Calculated properties

Formula  Space group  System  Functional  Remark  Result
Ni5Pt3Si4  I-42m  -  mBEEF  -  density of states within about 0.4 eV of the Fermi level 0.402 states/eV per atom; energy of mixing from Pt2Si and Ni2Si in the I4/mmm structure -36.51 meV/atom
Cd2Si2SbPAs2  C2  -  GW (G₀W₀@HSE06)  -  calculated band gap 1.4 eV
MoSi2-type Ti2Pd  I4/mmm  Mo on the Ti site (Mo_Ti), 1 in 18  r²SCAN  doubtful  substitution energy 1.1 eV
Ta2W2O11  R-3m  sheet, 1 layer  GGA-PBEsol  -  electron affinity 5.9 eV
In4GaAs3Sb2  Cm  -  r²SCAN  -  lattice constant a 14.56 Å; lattice constant b 4.383 Å; lattice constant c 10.72 Å
Ca3Au2Zn9  C2/m  -  HSEsol  -  density of states within about 0.4 eV of the Fermi level 0.326 states/eV per atom
Hf4InC2Sb(11-20)  P-6m2  5.0 Å film  HSEsol  doubtful: it includes the strain energy of another functional's geometry  surface energy 2.3 J/m²
V3GaN  Cmcm  -  r²SCAN  -  lattice constant a 2.961 Å; lattice constant b 10.14 Å; lattice constant c 7.828 Å
Ga4AlP2Sb3  R3m  Zn substituting for Ga (site 3 of 4), 1 in 16  HSE  -  calculated widest gap near the Fermi level 0.441 eV; calculated gap between filled and empty levels 0.000 eV
CsCl-type PdIn  -  Ga on the Pd site (Ga_Pd), 1 in 16  GGA-PBEsol  -  density of states within about 0.4 eV of the Fermi level 0.344 states/eV per atom
La6As2P3S  C2/m  neutral As-on-P antisite defect (As_P) (site 2 of 2), 36-atom cell  rMS-RPBEl  -  density of states within about 0.4 eV of the Fermi level 0.222 states/eV per atom
CdHg5Se2Te4  Cm  -  GGA-PBEsol  -  calculated gap between filled and empty levels 0.000 eV
NiPd5Si3  Amm2  -  r²SCAN  -  volume 14 Å³ per atom
Fe6NiGaN2  Fm-3m  neutral Ni-on-Ga antisite defect (Ni_Ga), 40-atom cell  HSE  doubtful: the cells may be in different spin or electronic states, so their differences needn't come from the stated change  density of states within about 0.4 eV of the Fermi level 0.244 states/eV per atom; spin polarisation near the Fermi level -66.21 %; net spin moment of the cell 69.66 μB; largest spin moment on one atom 2.912 μB
InSb-IV  Cmcm  Zr on the In site (Zr_In) (site 2 of 2), 1 in 12  GGA-PBEsol  -  substitution energy -0.8 eV
BiIn3Se6(010)  P2_1/m  6.2 Å film  r²SCAN  -  calculated band gap 0.8 eV